Compound & Symmetry & System & Theory & Remark & Result \\
\hline
Si(100)-(2×1) with H-Si-Si-H surface dimers (one H per dimer atom) & - & reaction Si-H* + HfCp(OMe)3 → Si-Hf(C5H5)(OMe)2* + MeOH (HfCp(OMe)3 = (cyclopentadienyl)trimethoxohafnium), 1.18 nm² supercell, gas pressure 10 Pa & transition-state theory on optB88-vdW//r2SCAN+rVV10 & r2SCAN+rVV10 missed its lab check on sticking probabilities; with estimated vibrations & log10 of the net rate per site in s⁻¹, ignoring competing reactions (150 °C) -11.0; log10 of the net rate per site in s⁻¹, ignoring competing reactions (250 °C) -9.7; log10 of the net rate per site in s⁻¹, ignoring competing reactions (350 °C) -8.8; log10 of the net rate per site in s⁻¹, ignoring competing reactions (450 °C) -8.1 \\
amorphous InGaZnO4 (cooled at 3 K/ps) & - & In atom (neighbours O at 2.03, 2.09, 2.20, 2.24 and 2.34 Å; nearest metal Zn at 2.88 Å; 2.65 Å from the defect) at interstitial H (charge +1; as a hydroxyl; nearest metals Zn at 2.5 Å, Zn at 2.6 Å, In at 2.7 Å, Zn at 2.9 Å and Zn at 3.0 Å) & LAK on r2SCAN geometries & such values missed their lab check, which had only other elements; a learned potential made the glass & quadrupole coupling C_Q of ¹¹⁵In -316 MHz; field-gradient asymmetry η 0.18 \\
α-Ti & - & Sb_Ti & r²SCAN & the same calculation in PBEsol missed its lab check & lowest principal value of the elastic dipole (positive if it expands the crystal) 1.2 eV; middle principal value of the elastic dipole (positive if it expands the crystal) 1.2 eV; highest principal value of the elastic dipole (positive if it expands the crystal) 3.3 eV \\
clean TiN(100) surface & - & reaction HfCp2Cl2 → Hf(C5H5)Cl2* + C5H5* (HfCp2Cl2 = dichlorobis(cyclopentadienyl)hafnium), 1.16 nm² supercell, gas pressure 10 Pa & transition-state theory on r2SCAN+rVV10 & this method missed its lab check on sticking probabilities; the path was followed in a higher electronic state & Arrhenius activation energy of the reaction from the adsorbed state (250 °C) 1.20 eV; log10 of the prefactor of the reaction from the adsorbed state in s⁻¹ (250 °C) 12.6; log10 of the rate constant of the reaction from the adsorbed state in s⁻¹ (250 °C) 1.1; log10 of the reverse rate constant in s⁻¹ (250 °C) -8.0; log10 of the reaction probability per collision (250 °C) -4.3 \\
V & Im-3m & - & r²SCAN & not checked against measurements & squared Drude plasma energy 67.4 eV² \\
reaction ZrCpCl2* → ZrCpCl* + Cl* on Si-terminated ZrSi2(021) (axes c < a < b) & - & - & r2SCAN+rVV10//rev-vdW-DF2 & this method puts whole depositions too far uphill & reaction energy (each species adsorbed separately) 0.02 eV \\
reaction Rh(EtCp)(chd)* + O* → Rh(cyclo[C(CHCH3)CHCHCHCH])(chd)* + OH* on Rh(111) & - & chd: 1,3-cyclohexadiene & rev-vdW-DF2 & this method missed its lab check & activation barrier from the separately adsorbed reactants 1.06 eV \\
aqueous cleavage of the Ge-Si bond of Ge(OSiH3)(SiH3)2-SiH3 (a cluster model of SiGe under its native oxide) by water & - & pure water, 3 explicit water molecules added, direct reaction, no adduct formed & r2SCAN-D4/SMD//B3LYP-D4 & this method missed its lab check; the change with temperature is unreliable; ωB97M-V's barriers for Ge and SiGe are far above those from measured etch rates & log10 of the Eyring rate per bond in s⁻¹ (80 °C, in pure water) -11.8; log10 of the Eyring rate per bond in s⁻¹ (160 °C, in pure water) -8.7 \\